copper antimonide (Cu2Sb3) (R-3c) | r²SCAN | interband part of Im ε(ω) at a photon energy of 3 eV 8.3 | interband part of Im ε(ω) at a photon energy of 5 eV 5.4
intermetallic Y3ZrAl8 (R3m) | r²SCAN | avg. Bader vol. (Y) 16.7 Å3 | avg. Bader vol. (Zr) 19.1 Å3 | avg. Bader vol. (Al) 20.6 Å3
cesium lanthanum plutonium telluride (Cs4La3PuTe8) (R-3m) | r2SCAN+rVV10 | effective valence band density of states (300 K) 9.1e+19 per cm³ | spacing between the uppermost valence band and the next one of like spin 0.00 eV | energy separation between the spin-up and spin-down valence-band maxima 0.40 eV
intermetallic Au2CuGa (Fm-3m) | r²SCAN | bulk modulus B_0 143 GPa
intermetallic BaMgCuSn2 (I-4m2) | r²SCAN | occupation n_5p per Ba atom 6.0 | normalized first moment of the occupied Ba 5p projected density of states about E_F -13.68 eV | occupation n_3d per Cu atom 9.8 | normalized first moment of the occupied Cu 3d projected density of states about E_F -2.64 eV | occupation n_5s per Sn atom 1.6 | normalized first moment of the occupied Sn 5s projected density of states about E_F -7.37 eV
barium zinc oxide (Ba3ZnO) (Pm-3m) | r2SCAN+rVV10 | elastic constant C11 55.7 GPa | elastic constant C12 22.7 GPa | elastic constant C44 14.2 GPa
scandium zirconium silicide (ScZrSi2) (Amm2) | r²SCAN | calculated energy band gap 0.00 eV
intermetallic SrAu2Ga2 (P4/nmm) | r²SCAN | shear modulus 24.0 GPa | Young's modulus 65.2 GPa | ν 0.36 | ρ 9.65 g/cm3 | B 77.1 GPa | universal anisotropy factor A_U 0.77